Within r²SCAN, amorphous Ba0.7B0.3O1.15 on Si (remark: a learned potential made the glass; this method failed its lab check) is found to have an insulator density of 4.617 g/cm³ and an insulator's optical permittivity of 3.064.